Crystal  Symmetry  System  Method  Result
Ag1 Ga4 La2 Pd3  #115  -  DFT-r2SCAN  5d orbital population per La atom (occupied states) 2.0; lanthanum 5d band centre (filled states only, Fermi level at zero) -2.32 eV; 4f orbital population per La atom (occupied states) 0.2; lanthanum 4f band centre (filled states only, Fermi level at zero) -1.71 eV; 4d orbital population per Pd atom (occupied states) 9.2; palladium 4d band centre (filled states only, Fermi level at zero) -3.37 eV
C4 N4 Ni1 Tl2  #14  -  DFT-r2SCAN  single-crystal elastic constant C11 27.6 GPa; single-crystal elastic constant C12 13.0 GPa; single-crystal elastic constant C13 18.6 GPa; single-crystal elastic constant C22 27.8 GPa; single-crystal elastic constant C23 8.9 GPa; single-crystal elastic constant C33 53.2 GPa
Gd3 O1 Zr1  #221  -  DFT-r2SCAN  shear elastic modulus 38.1 GPa; Young's modulus (Y) 95.4 GPa; Poisson's ratio σ 0.25; crystallographic density D_x 8.14 g/cc; bulk modulus 64.3 GPa; universal anisotropy factor A_U 0.85
Pd1 Pt2 Sc1  #123  -  DFT-r2SCAN  ⟨ε_2^inter⟩ (800–2500 nm) 19
Ba4LuIr3O12  R-3m  -  DFT-HSE06  theoretical band gap 0.63 eV
Ga4 In1 La2 Pt3  #115  -  DFT-r2SCAN  single-crystal elastic constant C11 164 GPa; single-crystal elastic constant C12 70.5 GPa; single-crystal elastic constant C13 98.3 GPa; single-crystal elastic constant C33 164 GPa; single-crystal elastic constant C44 42.4 GPa; single-crystal elastic constant C66 15.9 GPa
Bi1 F6 Fr2 K1  #225  -  r2SCAN shifted to the HSE06 gap  direct optical absorption onset E_onset at 10 μm⁻¹ 6.43 eV; 589 nm absorption coefficient due to k-conserving transitions 0.00 per μm; maximum theoretical PV efficiency for a 0.5-micrometer-thick absorber (direct absorption only) 0.0 %
Ga8 In2 Zn1  #123  -  DFT-r2SCAN  free-carrier plasma energy without interband screening 7.85 eV; unscreened plasma energy (minimum over polarisation directions) 6.10 eV; ħω of the lowest plasmon 12.85 eV; Q_LSP (−ε′/ε″) at 633 nm 1.7; solar absorptance at zero transmittance 13 %; fraction of daylight transmitted by a 10-nm-thick film 11 %
ordered Hf₀.₅Zr₄.₅Al  #123  -  DFT-r2SCAN  formation energy per atom -0.17 eV per atom
Hf1 Ir4 Si3 Y2  #115  193Ir Mössbauer effect  DFT-r2SCAN  ⟨δ⟩ relative to Ir metal 0.84 mm/s
VCrPd6  P4/mmm  -  DFT-r2SCAN  magnitude of the Cr quadrupole coupling constant 3.51 MHz; highest-frequency Cr NQR line 1.76 MHz
C₆H₁₀Cl₂Cu₂N₂O₂  #15  -  r2SCAN + spin-orbit coupling  energy separation of the spin-split valence bands 0.00 meV; valence-band linear Rashba/Dresselhaus spin-splitting coefficient 0.00 eV Å; spin splitting Δ_CB 0.00 meV; spin-splitting parameter α of the conduction band 0.00 eV Å
Co1 Hf1 Mn1 Zr1  #216  -  DFT-r2SCAN  spectral reflectance R(λ) at 450 nm 51 %; spectral reflectance R(λ) at 550 nm 51 %; spectral reflectance R(λ) at 633 nm 50 %; spectral reflectance R(λ) at 650 nm 50 %
La3 Te5  #193  -  r2SCAN+rVV10  tellurium 5p band centre (filled states only, Fermi level at zero) -2.90 eV
ordered ZnGa₀.₂₅Al₁.₇₅  #164  -  DFT-r2SCAN  plasma energy ħω_p 9.81 eV; RMS Fermi velocity 13.1 ×10⁵ m/s; electrical resistivity times electron MFP 7.16 ×10⁻¹⁶ Ω m²; ħω_p,min 9.66 eV; maximum plasma frequency 10.12 eV; resistivity–mean free path product along the best axis 7.06 ×10⁻¹⁶ Ω m²
Ba3 Cu2 Pt7  #166  -  DFT-r2SCAN  average volume per atom 19.7 A^3/atom
Ba2 N1 Pt1 Rh1  #123  -  r2SCAN+rVV10  2p orbital population per N atom (occupied states) 4.1; nitrogen 2p band centre (filled states only, Fermi level at zero) -3.92 eV
Pu5Ru3  I4/mcm  -  DFT-r2SCAN  free-carrier plasma energy without interband screening 1.97 eV; ħω of the lowest plasmon 12.97 eV; Q_LSP (−ε′/ε″) at 633 nm 0.08; solar absorptance at zero transmittance 37 %; fraction of daylight transmitted by a 10-nm-thick film 16 %; spectral width of the hyperbolic regime 0.00 eV
Bi2AuNpO8  P-1  -  DFT-r2SCAN  E_hull 50 meV atom⁻¹; cohesive energy E_c 4.49 eV per atom; crystallographic density D_x 9.11 g/cc; formation energy with SOC -1.525 eV per atom
FePt6Zn  P4/mmm  -  DFT-r2SCAN  product of resistivity and electron mean free path along the least favourable axis 8.87 ×10⁻¹⁶ Ω m²; spin polarization of the current 32 %
RbYVCl6  P-31c  -  r2SCAN+U+rVV10  centroid of the occupied Cl 3p PDOS (E_VBM = 0) -3.47 eV
Ir3 La2 Mn1  #166  -  r2SCAN + spin-orbit coupling  magnetocrystalline anisotropy K 1.44 MJ/m³; E_MCA 1.0 meV per magnetic atom
BaSrTcO4  I4mm  -  DFT-r2SCAN  m_e* (DOS) 1.3 m₀; effective density of states in the conduction band at room temperature 3.7e+19 per cm³; gap to the next-higher conduction band in the same spin channel 0.07 eV; effective mass of a hole (m*_h) 1.8 m₀; hole DOS mass m_dh 3.9 m₀; N_V (300 K) 1.9e+20 per cm³
hauerite (MnS₂)  -  -  r2SCAN + spin-orbit coupling  magnetocrystalline anisotropy K 0.099 MJ/m³; E_MCA 0.034 meV per magnetic atom